Compound  Case  Method  Remark  Result
surface step MoO(acac)* → MoO* + acac* on the Mo(321) surface  acac: acetylacetonate  RPBE//rev-vdW-DF2  -  forward activation barrier from the adsorbed reactant 0.21 eV
decomposition of CH3OH* into CH2OH* and H* over Ir(111) with MeCp preadsorbed at 1.9 × 10¹⁴ cm⁻²  1.61 nm² surface supercell  RPBE//rev-vdW-DF2  -  forward activation barrier from the adsorbed reactant 1.14 eV; ETS − E(separately adsorbed products) 0.78 eV
SiH4* → SiH3* + H* on Ru(0001) precovered with 6.9 Cl/nm²  1.02 nm² surface supercell  optB88-vdW//rev-vdW-DF2  the same calculation in rev-vdW-DF2 missed its lab check on clean surfaces' barriers; it may split as it lands  forward activation barrier from the adsorbed reactant 0.23 eV
CC(CF3)O* → CF3CO* + C* on Rh(100)  -  RPBE//rev-vdW-DF2  -  forward activation barrier from the adsorbed reactant 0.80 eV